1. barium zinc phosphide (Ba3Zn2P4) (C2/m): r2SCAN+rVV10 one-dimensional rms displacement of Ba atoms at 298 K 0.098 Å, one-dimensional rms displacement of Zn atoms at 298 K 0.102 Å, one-dimensional rms displacement of P atoms at 298 K 0.097 Å